DFT results

- manganese dioxide (P4₂/m): r²SCAN+U shifted to the HSE06 gap long-wavelength index of refraction 2.23, optical dielectric constant 4.95, refractive index at 589 nm 2.36, optical anisotropy Δn in the long-wavelength limit 0.176, birefringence at a wavelength of 589 nm 0.195, Vd 12; vs experiment: MnO2 (phase not stated): refractive index 2.4
- ZrVSe4 (C2/m): r²SCAN+rVV10 mean Bader basin volume V_Bader of Zr 13.0 Å3, mean Bader basin volume V_Bader of V 10.2 Å3, mean Bader basin volume V_Bader of Se 28.8 Å3
- RbInP2S7 (C2): r²SCAN+rVV10 electron effective mass mn* (density of states) 2.9 mₑ, conduction band effective density of states Nc at 300 K 1.2e+20 cm⁻³, energy offset of the second conduction band from the first 0.44 eV, hole effective mass mp* 1.7 mₑ, hole DOS mass mdh 2.8 mₑ, valence band effective density of states Nv at 300 K 1.2e+20 cm⁻³
- Sc₂ZrPtO (P4/mmm): r²SCAN ρλ along the worst axis 16.1 ×10⁻¹⁶ Ω m²
- BaNi₂Zn₉ (I4₁/amd): r²SCAN DOS at the Fermi level 0.56 per eV per atom
- VGeAs (P4/nmm): r²SCAN number of electrons in occupied 3d states per V atom 4.1, occupied V 3d band centre relative to EF -2.02 eV, number of electrons in occupied 4s states per Ge atom 1.3, occupied Ge 4s band centre relative to EF -9.65 eV, number of electrons in occupied 4p states per Ge atom 2.8, number of electrons in occupied 4s states per As atom 1.7
- HfFe6Sn6 (P6/mmm): r²SCAN number of electrons in occupied 5p states per Sn atom 2.9, occupied Sn 5p band centre relative to EF -3.84 eV
- ScWMn (Imma): r²SCAN Sc-projected spin moment magnitude from a calculation with spin-orbit coupling 0.18 Bohr magnetons, Mn-projected spin moment magnitude from a calculation with spin-orbit coupling 2.58 Bohr magnetons
- Rb₂HgZnF₆ (Fm3̄m): r²SCAN V/N 16.0 A^3/atom
- Cs₂UIBr₅ (I4mm): r²SCAN+U local magnetic moment on U 1.97 Bohr magnetons
- Ba6SeS3Br2 (C2/m): r²SCAN+rVV10 number of electrons in occupied 5p states per Ba atom 6.0, occupied Ba 5p band centre relative to EF -14.78 eV, number of electrons in occupied 4p states per Se atom 5.4, occupied Se 4p band centre relative to EF -3.70 eV, number of electrons in occupied 3p states per S atom 5.4, occupied S 3p band centre relative to EF -4.04 eV
- Cs2CaThTe4 (P2/m): HSE computed band-gap energy 1.94 eV
- CsYP4O12 (P21/c): r²SCAN ΔEf -2.67 eV per atom
- AuSn (P2₁/m): r²SCAN L* value 91, CIELAB a* 0.00, b* coordinate in CIELAB colour space 3, CIELAB chroma C* 3
- Ca₂NiGa₃ (Cm): r²SCAN bulk modulus 60 GPa
- Fr₂RbCmCl₆ (Fm3̄m): r²SCAN+rVV10 computed band-gap energy 4.19 eV
- Mg₃Rh₂Ga₂ (R3̄m): r²SCAN reflectivity at 450 nm 47 %, reflectivity at 550 nm 52 %, reflectivity at 633 nm 53 %, reflectivity at 650 nm 54 %
- AgMnSnSe₄ (Imma): r²SCAN + SOC magnetocrystalline anisotropy K 0.78 MJ/m³, magnetocrystalline anisotropy (MCA) 0.83 meV per magnetic atom, anisotropy field 7.3 T, magnetic hardness parameter κ 3.67, BH_max limit 15 kJ/m³, μ₀M_spin 0.27 T
- V₃W₃Al₂ (Pmm2): r²SCAN mean Bader basin volume V_Bader of V 11.8 Å3, mean Bader basin volume V_Bader of W 21.3 Å3, mean Bader basin volume V_Bader of Al 8.6 Å3
- CaTi₂O₅ (Cmcm): r²SCAN mean Bader basin volume V_Bader of Ca 12.7 Å3, mean Bader basin volume V_Bader of Ti 8.0 Å3, mean Bader basin volume V_Bader of O 17.6 Å3
- LaMg9Pt2 (I41/amd): r²SCAN Re εr at 633 nm wavelength -13, imaginary part of the dielectric function at 633 nm 14
- CuS₂Cl (P2₁/c): r²SCAN+rVV10 ΔEf -0.39 eV per atom
- VFeCo₄Ga₂ (R3̄m): r²SCAN EFG Vzz (V) 1.85 ×10²¹ V/m², vanadium electric field gradient (EFG) asymmetry parameter 0.00, V quadrupolar coupling constant CQ (absolute value) 2.33 MHz, highest-frequency V NQR line 0.498 MHz, EFG Vzz (Fe) 0.82 ×10²¹ V/m², iron electric field gradient (EFG) asymmetry parameter 0.00
- Ti4Ir2O (Fd-3m): r²SCAN stiffness coefficient c11 373 GPa, stiffness coefficient c12 146 GPa, stiffness coefficient c44 80.3 GPa